{"compound": "TiNb3Ga4", "space_group": "Pmm2, no. 25", "method": "PET-OMat-S (machine-learned potential)", "volume [Å³ per atom]": 16.7}
{"compound": "Cr7Ga3", "space_group": "C2/m", "system": "+1.5% uniaxial strain along [010]", "method": "GGA-PBEsol", "remark": "doubtful", "density of states within about 0.2 eV of the Fermi level [states/eV per atom]": 0.504, "spin polarisation near the Fermi level [%]": -17.66, "largest spin moment on one atom [μB]": 1.900, "energy relative to the unstrained cell [meV/atom]": 1.499, "uniaxial stress, positive in tension [GPa]": 2.776}
{"compound": "Rb4CdAs2", "space_group": "R-3m, no. 166", "system": "lattice parameters set to K4CdAs2 values", "method": "evGW@r2SCAN", "computed band gap [eV]": 1.90}
{"compound": "FeAg9Zn2", "space_group": "P4/mmm, no. 123", "method": "GGA-PBEsol", "magnetic moment [μB per atom]": 0.26}